DFT results

formula  symmetry  case  functional  remark  result
MgS  P6_3mc, #186  substitutional phosphorus impurity at the sulfur site (site 4 of 4), site fraction 1/24  GGA-PBEsol  -  unit cell dimension a 3.998 Å; unit-cell edge length c 26.22 Å; mean dopant-site bond length (CN = 4) 2.524 Å; change in average atomic volume 0.524 %
PdAu  -  film with its surfaces parallel to the (11-20) planes, parent-cubic {110} orientation, thickness of about 7 Å, with replacement of the outermost palladium by nickel  GGA-PBE  -  average nearest-neighbor distance 2.652 Å; distance between the outermost atomic planes 5.685 Å; nearest-neighbour separation between a substitutional atom and the host film 2.496 Å
wurtzite CdO(11-20) surface  -  film 7.3 angstroms in thickness  GGA-PBEsol  -  average nearest-neighbor distance 2.136 Å; slab thickness between the outermost nuclei 5.557 Å; separation of the closest pair of atoms 2.107 Å
LaNi2SnSi  I4mm  Ga substituting for Si, 1 in 5  r2SCAN+rVV10  -  electronic density of states near the Fermi level (within about 0.4 eV) 0.675 states/eV per atom
Al2AsPO8  I-4, #82  neutral oxygen vacancy defect (site 4 of 4), 24-atom host supercell  HSE06@PBE  -  calculated largest energy gap near the Fermi level 6.341 eV; calculated occupied-unoccupied gap 6.341 eV
Pt2Al3(10-10) surface  P-3m1, #164  film 7.3 angstroms in thickness  r2SCAN+D3(BJ)-ATM  -  E_vac − EF 4.75 eV
L10 NiFe(101) surface  -  film 12.3 angstroms in thickness  LDA  -  net magnetization 1.66 Bohr magnetons per atom
InGaN2(100) surface  Pmn2_1, #31  film 10.2 angstroms in thickness  PBE+D3(BJ)  doubtful: it includes the strain energy of another functional's geometry  specific surface energy 1.53 J/m^2